DFT results

According to r2SCAN+U+rVV10, monoclinic Sr2MnO4H (P2_1) has a largest atomic magnetic moment of 3.15 Bohr magnetons, a Js of 0.00 T and a min(E_non-FM) − EFM of -6 meV per magnetic atom.
At the r2SCAN+rVV10 level, orthorhombic SrO2C2N2 (Fdd2) shows a volume of 14.4 Å^3/atom.
At the r2SCAN+D4 level, monoclinic PBrCl3 (P2_1) shows a calculated Eg (direct) of 2.63 eV.
At the r2SCAN+U level, orthorhombic Mn3LiO3F (Amm2) shows a volume of 12.8 Å^3/atom.